## Mo4Se5STe2, sheet
r2SCAN results
remark: doubtful
electron affinity χ: 3.9 eV

## SnSSe in P63mc, #186, sheet, number of layers: 1
PET-OMat-S+D3(BJ) (machine-learned potential) results
cleaving energy: 0.3 J/m²

## TaMo in Pm-3m
PBE results
bulk modulus B0: 230 GPa

## WC-type niobium(III) nitride in P-6m2, #187, neutral Nb vacancy (V_Nb), calculated in a cell of 36 atoms
PBEsol results
mean density of states in a window of roughly ±0.4 eV centred on EF: 0.209 states/eV per atom

## γ-indium sesquiselenide
LDA results
theoretical maximum gap around the Fermi energy: 0.869 eV
theoretical HOMO-LUMO gap: 0.869 eV
measured: band gap 2.0 eV (γ, approximate)

## AlNi2As in Pmc21, #26, (010) facet, 11.1 Å thick
PBEsol results
mean density of states in a window of roughly ±0.2 eV centred on EF: 0.512 states/eV per atom

## In3AlB2P2As4 in C2, #5
MACE-MPA-0+D3(BJ) (machine-learned potential) results
isotropic shear modulus μ (Hill approximation): 26.88 GPa
Young's modulus (Voigt–Reuss–Hill average): 71.78 GPa
highest Gamma-point phonon wavenumber of the calculated cell: 398.3 cm-1
energy of mixing ΔE_mix (reference states: In2BPAs2 and Al2BPAs2, both in space group I-4m2): 8.256 meV atom⁻¹

## ordered Zr0.5Ti0.5Si in Pmn21, #31, Ge replacing Si (Ge_Si) (next to 2 Si, 3 Ti and 4 Zr), 1/16 substitution
PBEsol results
mean density of states in a window of roughly ±0.4 eV centred on EF: 0.365 states/eV per atom